crystal	symmetry	case	theory	IP [eV]
(0 1 0) monoclinic AsB3PSb surface	Cm, monoclinic	8.5 Å film	DFT (PBEsol)	5.3
(1 1 0) tetragonal ordered Sr0.8Ca0.2O surface	I4/m, tetragonal	5.6 Å film	DFT (r2SCAN)	3.4